{"formula": "amorphous InGaZnO4", "case": "Zn atom (bonded to 5 O at 1.97 to 2.24 Å), defect-free, quenched sample 6", "xc": "r2SCAN with semicore states", "remark": "such values missed their lab check; a learned potential made the glass", "zinc-67 quadrupolar coupling C_Q [MHz]": 22.9}
{"formula": "(101) surface of α-cristobalite SiO2 with a single-silanol density of 4.9 nm⁻²", "case": "F atom (in F2Si; bonded to Si; one of 2 alike) of reacted SiF2 (turned into F2HOSi (with OH from the slab, on Si)), coverage 0.61 per nm²", "xc": "r2SCAN on r2SCAN+rVV10 geometries", "remark": "other products may be lower", "Q_Bader of F (ground state) [e]": -0.84, "F Bader charge (core-hole state, incl. hole charge) [e]": -0.01, "adsorbate Bader electron gain in the core-hole state (overstates charge transfer)": 0.55, "spread of initial-state F 1s binding-energy shifts over like sites (maximum minus minimum) [eV]": 0.13}